Simulation summary

With r2SCAN+rVV10, we obtain for the reaction Hf* + CO(g) → Hf(CO)* at a top Hf atom (originally bonded to 6 F; already out on the surface, 6.3 Å from its lattice site) on fluorinated monoclinic HfO2(-111), with 18.3 F per nm² (in a rebuilt form of the surface, 1.31 nm² cell) (remark: not checked against measurements; a state may be metastable; the surface has many rebuilt forms, and lower ones may exist; the surface is metastable, as it has a lower form) a reaction energy of the ligand's uptake of -0.64 eV.

With rev-vdW-DF2//r2SCAN+rVV10, we obtain for the reaction Hf(N2H4)* + N2H4(g) → Hf(N2H4)2* at a top Hf atom (originally bonded to 6 F) on HfF4 surface with (100) orientation (simulation cell with a 1.52 nm² cross-section parallel to the surface) (remark: not checked against measurements) a reaction energy of the ligand's uptake of -1.24 eV.